First-principles data

ScHTe (space group P-6m2) / DFT (r2SCAN) / isochoric thermal pressure coefficient γV at room temperature from r²SCAN: 3.37 MPa/K